First-principles data

Si(110), with one H on each top Si atom, etch step (*Si)(*SiH)2Si(CH3) + HF(g) → (*Si)(*SiH)SiF(CH3) + *SiH2 (HF breaking the Si-Si chain bond), 1.25 nm² cell / transition-state theory on RPBE//r2SCAN+rVV10 (remark: r2SCAN+rVV10 missed its lab check on barriers) / base-10 logarithm of the reaction rate in s⁻¹ per unoccupied site, starting from the gaseous reactant at 1 Torr and 25 °C: -32.9 / base-10 logarithm of the reaction rate in s⁻¹ per unoccupied site, starting from the gaseous reactant at 1 Torr and 250 °C: -17.8 / base-10 logarithm of the reaction rate in s⁻¹ per unoccupied site, starting from the gaseous reactant at 1 Torr and 600 °C: -9.6
OH-terminated SiO2(101) (α-cristobalite, single silanols, 4.9 OH nm⁻²), etch step (*NH)SiF(CH3)2 + H2O(g) → *NH2 + SiF(CH3)2(OH)(g) (H2O breaking the last Si-N back bond), 1.63 nm² surface cell / transition-state theory on RPBE//r2SCAN+rVV10 (remark: r2SCAN+rVV10 missed its lab check on barriers) / base-10 logarithm of the reaction rate in s⁻¹ per unoccupied site, starting from the gaseous reactant at 1 Torr and 25 °C: -15.0 / base-10 logarithm of the reaction rate in s⁻¹ per unoccupied site, starting from the gaseous reactant at 1 Torr and 250 °C: -7.6 / base-10 logarithm of the reaction rate in s⁻¹ per unoccupied site, starting from the gaseous reactant at 1 Torr and 600 °C: -3.5 / log10 k (k in s⁻¹, reaction from the adsorbed state, 25 °C): -6.5
Ge(111), with one H on each top Ge atom, etch step (*Ge)GeF3 + H2O(g) → *GeH + GeF3(OH)(g) (H2O breaking the last Ge-Ge back bond), 1.25 nm² cell / transition-state theory on rev-vdW-DF2//r2SCAN+rVV10 (remark: r2SCAN+rVV10 missed its lab check on barriers) / base-10 logarithm of the reaction rate in s⁻¹ per unoccupied site, starting from the gaseous reactant at 1 Torr and 25 °C: -26.5 / base-10 logarithm of the reaction rate in s⁻¹ per unoccupied site, starting from the gaseous reactant at 1 Torr and 250 °C: -14.1 / base-10 logarithm of the reaction rate in s⁻¹ per unoccupied site, starting from the gaseous reactant at 1 Torr and 600 °C: -7.4 / log10 k (k in s⁻¹, reaction from the adsorbed state, 25 °C): -20.7 / log10 k (k in s⁻¹, reaction from the adsorbed state, 250 °C): -6.7